Q: What does LDA give for o-ZrO2 (Pca2₁, polar) (-3% biaxially strained (001) film, homogeneous polarization reversal by polar/spacer layer interchange) (remark: the same calculation in r2SCAN+rVV10 missed its lab check; real films switch at far lower fields)?
A: The intrinsic coercive field from the maximum slope of the switching path, forward is 12.4 MV/cm and the backward-switching intrinsic Ec, from the steepest gradient of the energy–polarization path is 12.5 MV/cm.

Task: estimate the r2SCAN result for cubic indium phosphide in F-43m ([110] compression with full transverse and shear relaxation).
Answer: compressive true stress σ_true at 0.8% compressive strain 0.76 GPa, compressive true stress σ_true at 2% compressive strain 1.91 GPa, compressive true stress σ_true at 4% compressive strain 3.96 GPa, compressive true stress σ_true at 6% compressive strain 6.17 GPa, compressive true stress σ_true at 8% compressive strain 8.58 GPa and compressive true stress σ_true at 10% compressive strain 11.2 GPa

Task: estimate the r2SCAN result for Ru vacancy in Ru in P63/mmc (in a larger cell of 250 sites) (remark: this method missed its lab check on diffusion in compounds, but not in pure metals).
Answer: energy of formation 2.75 eV

Task: estimate the r2SCAN + SOC result for hexagonal Al3Ir in P63/mmc (r2SCAN lattice parameters and atomic positions).
Answer: ballistic-limit conductance per cross-sectional area, current crossing the (0001) plane 0.335 ×10¹⁵ S/m², ballistic-limit conductance per cross-sectional area, current crossing the (10-10) plane 0.229 ×10¹⁵ S/m², ballistic-limit conductance per cross-sectional area, current crossing the (11-20) plane 0.233 ×10¹⁵ S/m² and ballistic-limit conductance per cross-sectional area, current crossing the (10-11) plane 0.252 ×10¹⁵ S/m²

Q: What does ωB97M-V//ωB97X-D3(BJ) give for the gas-phase dissociation ZrF4(C2H4)⁺ (in loosely held pieces) → ZrF4 + C2H4⁺ (remark: not checked against measurements)?
A: The dissociation energy D_0 is 0.44 eV.

Q: What does HSE06 give for interstitial Ni in wurtzite AlN in P63mc (neutral)?
A: The Ni self-force constant along the softest principal axis is 10.7 eV/Å², the middle eigenvalue of the on-site force-constant matrix of Ni is 15.8 eV/Å² and the on-site force constant of Ni along the stiffest direction is 15.8 eV/Å².

Task: estimate the r2SCAN+rVV10 result for B1-phase Al0.67Sc0.33N with Y occupying 16.7% of cation sites (σ = 0, single SQS configuration, Al24Sc16Y8N48).
Answer: Q_Bader(Al), mean 2.50 e, Q_Bader(Sc), mean 1.89 e, Q_Bader(Y), mean 1.96 e and Q_Bader(N), mean -2.21 e

Q: What does rev-vdW-DF2 give for the reaction AlH2(N(CH3)2)* → AlH(N(CH3)2)* + H* on Al/Rh-terminated RhAl(110)?
A: The aluminum-hydrogen distance in the activated complex (bond being broken) is 2.45 Å, the imaginary frequency of the transition state (magnitude, rigid slab) is 341 cm⁻¹, the net charge on the adsorbate at the saddle point (Bader partitioning) is 0.73 e and the change in forward activation energy on including zero-point energy is -0.04 eV.

Q: What does ωB97M-V/C-PCM//B3LYP-D4 give for the aqueous oxidation of the Si-B bond of SiH2(OH)-BH3⁻ (a cluster model of boron-doped silicon) by peracetic acid (microsolvated by 3 additional waters, 1 mol/L etchant, concerted oxidation) (remark: this method missed its lab check)?
A: The largest free energy barrier at 25 °C measured from the reactants or any preceding minimum is 103.4 kJ/mol and the decadic logarithm of the Eyring–Polanyi rate per bond in s⁻¹ at 25 °C with etchant at 1 mol dm⁻³ is -5.3.

Task: estimate the PBEsol on HSE06 geometries result for the mean line of the regular As atoms inside the Al0.25Ga0.75As in a stack of pseudomorphic Al0.25Ga0.75As on GaAs(001) (remark: one small model of the interface; the alloy is an ordered stand-in).
Answer: spread (standard deviation) of initial-state 3d core-level shifts among arsenic atoms 0.00 eV

Q: What does r2SCAN+rVV10 give for the nonpolar orthorhombic Pbcn polymorph of HfO2 in which Al occupies 6.25% and Ce occupies 3.12% of the metal sites while vacancies on 1.56% of the O sites maintain electroneutrality (σ = 0, single SQS configuration, Hf29Al2CeO63)?
A: The ECN of Al is 5.3, the mean Al bond length is 1.915 Å, the ECN of Hf is 5.8, the mean Hf bond length is 2.079 Å, the ECN of Ce is 5.8 and the mean Ce bond length is 2.229 Å.

Task: estimate the r2SCAN+rVV10 result for Na adatom on a free-standing 1H-MoS2 monolayer with a nearest-neighbour S divacancy in the top layer (at the saddle point for penetration through the sheet).
Answer: energy penalty for distorting the sheet 5.61 eV

Q: What does one-shot HSE06 on r2SCAN+rVV10 orbitals and geometries give for a free-standing (100) film of 6 cation layers cut from rutile (P42/mnm) TiO2 (2×2 cell, with 2 × (O added as a peroxide) on each face per 54 Å² cell) (remark: not checked against measurements; one-shot gaps come out too wide in this compound; the k-mesh can miss a band edge)?
A: The E_vac − E_CBM(bulk) averaged over both faces is 4.61 eV.

Q: What does RPBE-D3//r2SCAN+rVV10 give for N,N'-dimethyl-2,4-pentanediimine (enamine) adsorbed on α-cristobalite SiO2(101) with 4.9 single silanols per nm² (coverage 0.61 per nm², reacted: C7H15N2 (with H from the surface, unbound)) (remark: the same calculation in r2SCAN+rVV10 missed its lab check; other products may be lower)?
A: The reactive adsorption energy relative to the gas-phase molecule (negative = exothermic) is -1.21 eV.

Task: estimate the PBEsol on HSE06 geometries result for a Si dangling bond (backed by three Si, a centre of the Pb family) (charge +1; 1.3 Å into the Si from the interface; nearest its centre are Si at 0.0 Å, Si at 2.3 Å and Si at 2.3 Å) in a stack of model of the nitrided Si(110)–SiO2 interface (remark: atoms' shifts narrowly missed their lab check; one small model of the interface).
Answer: defect-induced ΔEB(Si 2p) (initial state, averaged over 2 atoms 3.6 Å from the defect center) 0.39 eV, mean initial-state Si 2p core-electron binding energy shift (ΔCEBE) induced by the defect on 2 atoms lying 3.9 Å from its centre, the lower in value of 2 classes at that radius 0.32 eV, defect-induced initial-state Si 2p binding-energy shift averaged over 2 atoms 3.9 Å from the defect center (higher-valued of 2 site types at that distance) 0.39 eV, defect-induced initial-state ΔEB(O 1s) for one atom at a distance of 4.0 Å from the defect center 0.30 eV, defect-induced initial-state ΔEB(Si 2p) for one atom at a distance of 4.0 Å from the defect center 0.31 eV and defect-induced initial-state ΔEB(Si 2p) for one atom at a distance of 4.1 Å from the defect center 0.29 eV

Task: estimate the HSE06 result for interstitial Fe in monoclinic hafnium oxide (charge state +1, total spin 3/2, approximate point group Ci (-1)).
Answer: total spin population on the Fe atoms 2.93 electrons, total spin population on the Hf atoms -0.11 electrons and total spin population on the O atoms 0.18 electrons

Q: What does r2SCAN give for amorphous Ti37Al27C36 (without spin polarization, covalent radii sum plus 0.45 Å tolerance for neighbours) (remark: a learned potential made the glass)?
A: The average first-shell coordination of Ti by Al is 3.52, the average first-shell coordination of Ti by C is 4.58 and the mean Ti-Ti coordination number is 7.28.

Task: estimate the PBEsol ΔSCF on r2SCAN geometries result for interstitial Li in β-gallium oxide in C2/m (charge +1, atom: Ga with 6 O at 1.88 to 2.13 Å and 1 Li at 2.30 Å, 2.3 Å from the defect) (remark: such values missed their lab check, which had only other elements).
Answer: Ga 2p BE shift referenced to the same crystallographic site in the pristine host 0.61 eV and Ga 2p core-level binding energy shift relative to the average over Ga sites in the perfect crystal 0.55 eV

Task: estimate the CCSD(T)//ωB97X-D3(BJ) result for gaseous AlBrI2 (name: bromodiiodoaluminium).
Answer: ionization energy without geometry relaxation 9.82 eV and adiabatic ionization energy 9.54 eV

Task: estimate the r2SCAN+rVV10 result for the reaction Al(CH3)3(g) → Al(CH3)2* + CH3* (dissociative adsorption; Al(CH3)2 goes to the Ga atom and CH3 to the As atom) at two top atoms that surface each other across a trough (bare Ga and bare As) on clean GaAs(110) (1.35 nm² cell).
Answer: net charge of the reacting Ga atom from Bader analysis of the transition state 0.13 e, net charge of the reacting As atom from Bader analysis of the transition state -0.51 e, net charge of the reacting Al atom from Bader analysis of the transition state 2.16 e and net charge of the reacting C atom from Bader analysis of the transition state -0.22 e

Task: estimate the HSE06-D3//r2SCAN+rVV10 result for BMe3 adsorbed on bare Si(100), with buckled dimers (p(2×2)) (molecularly adsorbed at 0.85 per nm²) (remark: the same calculation in r2SCAN+rVV10 missed its lab check; at best metastable, as a reacted form is lower in r2SCAN+rVV10).
Answer: ΔE_ads (negative means binding) -0.68 eV

Task: estimate the ωB97X-D3(BJ) result for the transition state of the gas-phase reaction Si(CH3)3(NHSi(CH3)3) + Si(CH3)(OSiH3)3 → Si(CH3)4 + Si(CH3)3(NHSi(OSiH3)3) (singlet path; second reactant: a molecular model of a methyl; surface modeled: a low-k organosilicate).
Answer: breaking Si–N bond length 1.91 Å, Mayer bond order of the breaking Si–N bond 0.66, breaking Si–C bond length 2.42 Å, Mayer bond order of the breaking Si–C bond 0.39, Si-C distance (forming bond) 2.24 Å and BO_Mayer(Si–C) of the forming bond 0.63

Task: estimate the DD-PBE0 on HSE06 geometries result for a Zn-on-Ga antisite defect adjacent to a Zn-on-Ga antisite defect in monoclinic IGZO in P2/m (Ga and Zn ordered in rows, charge -1, spin 1/2, about Cs symmetry, nucleus: In with 6 O at 2.16 to 2.21 Å, 3.28 Å from the atom with the most spin) (remark: the isotropic part lacks core polarization).
Answer: isotropic part of the ¹¹⁵In hyperfine interaction -13.0 MHz and b(¹¹⁵In) (A∥ = a + 2b) -0.06 MHz

Task: estimate the r2SCAN ΔSCF on r2SCAN+rVV10 geometries result for a surface N atom (bonded to 4 Ga; 2.7 Å below the surface's top heavy atom; one of 6 alike) of GaN(10-10), with one NH2 on each top Ga and one H on each top N (remark: its lab check passed, but had no case like this).
Answer: N 1s ionization potential (IP, relative to vacuum, aligned to one experimental line) 401.12 eV, ΔEB(N 1s) relative to the substrate line 0.05 eV, initial-state term of ΔEB(N 1s) relative to the substrate line -0.08 eV and N 1s final-state shift vs. the substrate line 0.13 eV